DFT results

formula, space group, case, functional, remark, result
NaB6C, "Amm2, no. 38", -, DFT-PBEsol, -, volumetric mass density 2.595 g/cm3; average nearest-neighbour interatomic distance 1.752 Å; lattice parameter a 4.743 Å; cell length b 9.471 Å; c 5.690 Å; mean Na–neighbor distance (12 nearest neighbors) 2.473 Å
GaIn3BP2As3, "C2, no. 5", -, DFT-PBEsol, doubtful: it relaxed to a cell whose proportions differ from the given one's by over 8%, In3Ga2P2As3–In3B2P2As3 mixing energy (Imm2 endmembers as reference) -14.48 meV per atom
orthorhombic cesium permanganate, "Pnma, no. 62", "(001) face, slab thickness = 4.0 Å", SG4, -, valence band maximum below the vacuum level 7.0 eV
Sr3SiCl2, "C2/m, no. 12", "Te_Cl center, 1/10 substitution", SCAN+rVV10, doubtful: it includes the strain energy of another functional's geometry, substitution energy E_sub 1.0 eV
Zn2AgBO4, "I-42m, no. 121", "(100) face, slab thickness = 11.8 Å", HLE17, -, valence band maximum below the vacuum level 7.9 eV
Ag2MgGeTe4, "I-42m, no. 121", -, DFT-HSE06, -, lattice parameter a 6.341 Å; c 12.78 Å; volumetric mass density 5.319 g/cm3; average nearest-neighbour interatomic distance 2.683 Å; shortest interatomic distance 2.611 Å
ZnAuSrSi2, "I-4m2, no. 119", "(100) face, slab thickness = 6.4 Å", DFT-HSE06, doubtful: it includes the strain energy of another functional's geometry, specific surface energy 1.0 J m⁻²
CoRu2, "P-3m1, no. 164", -, DFT-PBEsol, -, atomic volume 12 Å³ per atom
tetragonal barium tungstate, -, "neutral V_W center, simulation box of 24 atoms", HISS, -, theoretical largest gap near EF 3.451 eV; theoretical electronic gap between occupied and empty levels 3.451 eV; net spin magnetization integrated over the cell 6 μ_B; largest atomic spin magnetic moment 1.385 μ_B
NaYP2S6, P-1, -, DFT-r2SCAN, -, lattice parameter a 6.935 Å; cell length b 7.162 Å; c 9.175 Å
HgCd3S2Te2, "R3m, no. 160", "Bi_Te center (next to 1 Cd and 3 Hg), 1/8 substitution", DFT-r2SCAN, -, lattice parameter a 4.376 Å; c 43.73 Å; mean distance between the dopant and its 4 nearest neighbours 2.813 Å; relative change in mean atomic volume 0.114 %
Cu2NiCo5, "Pmm2, no. 25", "neutral V_Ni center, simulation box of 32 atoms", DFT-r2SCAN, -, DOS within ~0.4 eV of EF 0.851 states/eV per atom; spin polarization near the Fermi level -67.55 %; net spin magnetization integrated over the cell 38.92 μ_B; largest atomic spin magnetic moment 1.970 μ_B
VCrTlI6, "P312, no. 149", "(11-20) face, slab thickness = 14.2 Å", DFT-PBEsol, -, electron affinity χ 4.8 eV
Nb8CN3, "P-3m1, no. 164", "P_N center (site 2 of 2), 1/12 substitution", MACE-MPA-0 (machine-learned potential), -, substitution energy E_sub 2.3 eV
Sc2Ge, "P4/nmm, no. 129", "(001) face, slab thickness = 14.8 Å", DFT-PBEsol, -, DOS within ~0.2 eV of EF 0.689 states/eV per atom
Ba4As, "I4/m, no. 87", -, DFT-PBEsol, -, lattice parameter a 10.73 Å; c 4.133 Å
ZnPt17Si9, Cm, -, TM, -, DOS within ~0.4 eV of EF 0.136 states/eV per atom
PtNi3Cu2Al4, P3m1, "(11-20) surface, 8.0 Å film", r2SCAN+rVV10, -, work function φ 4.7 eV
NiY6Sb2, "P-62m, no. 189", "Ta_Y center (11-fold site), 1/18 substitution", DFT-r2SCAN, doubtful, substitution energy E_sub 2.6 eV
manganese germanium nitride (MnGeN2), "Pna2_1, no. 33", "Sb_Ge center, 1/8 substitution", HISS, -, net spin magnetization integrated over the cell 1 μ_B; largest atomic spin magnetic moment 4.256 μ_B
ZnCaSi, "P6_3/mmc, no. 194", "(11-20) face, slab thickness = 10.4 Å", MS-B86bl, -, "theoretical direct gap Eg,dir 0.540 eV"
Zn2MgN2, "P-3m1, no. 164", "(11-20) face, slab thickness = 6.6 Å", WC, -, valence band maximum below the vacuum level 4.2 eV
IrMo, "P4/mmm, no. 123", "(110) face, slab thickness = 3.9 Å", DFT-r2SCAN, -, average nearest-neighbour interatomic distance 2.568 Å; film thickness measured between the outermost atomic centers 1.737 Å; shortest interatomic distance 2.555 Å
Mg2Ba2P2O, "I4/mmm, no. 139", -, M06-SX, -, theoretical E_gap 1.1 eV
MgPb2S2Se, I4/mmm, "neutral Mg vacancy, 30-atom cell, from the pure elements", DFT-r2SCAN, -, defect formation energy 4.0 eV
AgCu3O4, "Fmmm, no. 69", -, SevenNet-0 (machine-learned potential), -, bulk modulus B 128 GPa
Y6N5F, C2/m, -, DFT-PBEsol, -, theoretical E_gap 0.0 eV
A15 SnTa3, -, "Ag_Ta center, 1/24 substitution", DFT-PBEsol, -, DOS within ~0.4 eV of EF 0.809 states/eV per atom
CuSrF4, "I4/mcm, no. 140", "Mn_Cu center, 1/4 substitution", DFT-HSE06, doubtful, theoretical largest gap near EF 2.809 eV
Al4NbZr, "F-43m, no. 216", "Sc_Zr center, 1/4 substitution", DFT-r2SCAN, -, lattice parameter a 7.367 Å; mean distance between the dopant and its 16 nearest neighbours 3.098 Å; relative change in mean atomic volume 0.143 %
WTa2ZrC4, "C2/m, no. 12", -, DFT-r2SCAN, -, DOS within ~0.4 eV of EF 0.344 states/eV per atom; GH 205.8 GPa; VRH Young's modulus 507.2 GPa; Poisson's ratio νH in the Hill approximation 0.233; longitudinal sound velocity vl (polycrystalline) 6.854 km/s; isotropic aggregate VS 4.046 km/s
GaBNP, "P3m1, no. 156", "neutral Ga_i center, supercell size: 36 atoms, reference: pure elements", WC, doubtful: it includes the strain energy of another functional's geometry, defect formation energy 6.9 eV